Computed values

At the SCAN+rVV10 level, SrHfNiAs2 (I-4m2) (on the lattice of SrTiNiAs2) shows a density of states within about 0.2 eV of the Fermi level of 0.089 states/eV per atom. According to r2SCAN, Ru4ZrMg (F-43m) ((001)-plane biaxial strain: +1%) has a density of states within about 0.2 eV of the Fermi level of 1.069 states/eV per atom, an energy relative to the unstrained cell of 1.246 meV/atom and a mean in-plane stress, positive in tension of 1.283 GPa. At the AM05 level, CuNb (P2/m) shows a density of states within about 0.2 eV of the Fermi level of 0.871 states/eV per atom. At the HSE06 level, GaIn3NAs3 (R3m) shows a density of states within about 0.2 eV of the Fermi level of 0.085 states/eV per atom. According to PBEsol, GaTi2Ge3 (Amm2) ((001)-plane biaxial strain: +1.6%) has a density of states within about 0.2 eV of the Fermi level of 0.337 states/eV per atom, an energy relative to the unstrained cell of 7.260 meV/atom and a mean in-plane stress, positive in tension of 4.461 GPa. At the GAM level, InZn3 (R-3m) (remark: doubtful: it relaxed to a cell whose proportions differ from the given one's by over 8%) shows a density of states within about 0.2 eV of the Fermi level of 0.310 states/eV per atom and a mean Fermi velocity of 12.53 10⁵ m/s. At the MS0 level, TiTaSi (I4/mmm) shows a density of states within about 0.2 eV of the Fermi level of 0.541 states/eV per atom. At the r2SCAN+rVV10 level, GaNi2Co (P4/mmm) (-3% axial strain in the [001] direction) shows a density of states within about 0.2 eV of the Fermi level of 0.594 states/eV per atom, a mean Fermi velocity of 2.871 10⁵ m/s, a spin polarisation near the Fermi level of -63.20 %, a largest spin moment on one atom of 1.790 μB, an energy relative to the unstrained cell of 4.372 meV/atom and a uniaxial stress, positive in tension of -3.873 GPa.